First-principles data

AgSn2As3 (Cc, monoclinic), Al incorporated on the Sn sublattice (site 2 of 2), 1 of 12 replaced by PET-OMat-S+D3(BJ) (machine-learned potential) → energy of substitution -0.49 eV
Cu2ZnSnSe3Te (Cm, monoclinic), Mg incorporated on the Zn sublattice, 1 of 4 replaced by r2SCAN → energy of substitution -1.07 eV
Nb2Mo3S7Se3, isolated sheet by LDA (remark: doubtful) → electron affinity 5.92 eV
V3GaC (Cmcm), (110) surface, 5.7 Å film by r2SCAN → workfunction 3.67 eV
In5Ga2Sn4 (C2/m, monoclinic) by r2SCAN → near-Fermi-level density of states (DOS, window half-width ≈ 0.4 eV) 0.446 states/eV per atom
Cu3Au-type MnNi3, W incorporated on the Ni sublattice, 1 of 24 replaced by r2SCAN (remark: doubtful) → net spin magnetic moment per cell 40.63 μ_B
CsAcS2 (R3m, rhombohedral) by HSE06 → a 4.449 Å, c-axis length 24.64 Å, ρ_calc 5.003 g/cm^3, mean nearest-neighbor separation 3.148 Å, shortest interatomic distance d_min 3.008 Å
AgCu (P21/m), (001) surface, 6.0 Å film by r2SCAN → surface energy γ 1.23 J/m^2